Calculated properties

r2SCAN+D4 gives tetragonal Ca2PoTe (P4/mmm) a mixing enthalpy with respect to Fm-3m CaPo and Fm-3m CaTe of 5.514 meV atom⁻¹.